Compound	Symmetry	System	Theory	Remark	E$_{form}$ [eV]
Ti$_2$CO	R-3m, #166	neutral Ti vacancy, pure-element reservoirs, 28-atom supercell	PET-OMAD-S (machine-learned potential)	-	3.66
zinc-blende boron phosphide	-	neutral B vacancy, supercell of 54 atoms, under boron-rich conditions	DFT (r2SCAN)	doubtful	4.05
Pb3Sn3S3Te2Se	Cm	neutral S vacancy (site 2 of 2), 36-atom cell, from the pure elements	r2SCAN+rVV10	doubtful: it includes the strain energy of another functional's geometry	2.34
VZn$_3$	Pm-3m, #221	neutral vanadium vacancy, supercell of 32 atoms, under vanadium-rich conditions	MACE-MPA-0 (machine-learned potential)	-	0.83
C15 NbCo$_2$	-	neutral Co vacancy, supercell of 24 atoms, under niobium-rich conditions	PET-OMat-S (machine-learned potential)	-	1.60
HfTaC$_2$	R-3m, #166	neutral H interstitial, pure-element reservoirs, 28-atom supercell	AM05	doubtful: it includes the strain energy of another functional's geometry	1.47
Ni$_3$Zn$_2$Al	P4/mmm, #123	neutral Ni vacancy (14-fold site), pure-element reservoirs, 24-atom supercell	DFT-LDA	doubtful: it includes the strain energy of another functional's geometry	1.41
Pt$_3$TeSe$_5$	P3m1, #156	neutral Se vacancy (site 4 of 5), pure-element reservoirs, 36-atom supercell	PBE+D3(BJ)	-	1.94